Calculated properties

Q: What does RPA@r²SCAN give for TaGe (F4̄3m, cubic)?
A: The E − E(P213) is 1432 meV atom⁻¹.

Q: What does SCAN+rVV10 give for SrPtPb (P6₃/mmc, hexagonal) (remark: doubtful: it includes the strain energy of another functional's geometry)?
A: The E − E(P213) is -20.73 meV atom⁻¹.

Q: What does DFT (LDA) give for NiGe (C2/m, monoclinic) (remark: doubtful: it includes the strain energy of another functional's geometry)?
A: The E − E(P213) is -21.16 meV atom⁻¹.

Q: What does PET-MAD-S 1.6 (machine-learned potential) give for RhSn (Pm3̄m, cubic)?
A: The E − E(P213) is 160.2 meV atom⁻¹.